With r2SCAN, we obtain for ZnAl2Te4 (space group I-4) a calculated band gap of 2.1 eV.
Calculations on the (130) Ti4GaC2 surface (space group Cmcm) with r²SCAN+rVV10 yield a work function of 4.1 eV.